Simulation summary

low-density amorphous InGaZnO4 (5.24 g/cm³), O atom (bonded to 2 In and 2 Zn at 1.90 to 2.23 Å), non-defective cell, melt-quench realization 5 by r2SCAN with semicore states (remark: such values missed their lab check; a learned potential made the glass) -> oxygen-17 quadrupolar coupling C_Q 4.23 MHz